Simulation summary

At the r²SCAN+U level, yttrium ruthenate pyrochlore shows a shear modulus of 101 GPa and a Young's modulus of 260 GPa.